First-principles data

compound	case	theory	shortest F-Ru contact [angstrom]	F solute Bader net charge [e]	additional expansion perpendicular to the boundary plane vs. the clean boundary [angstrom]
F guest atoms at the symmetric (11-21)[1-100] tilt boundary of hcp Ru	substituted for Ru, areal solute concentration 1.19 atoms/nm²	r²SCAN	2.19	-0.70	-0.01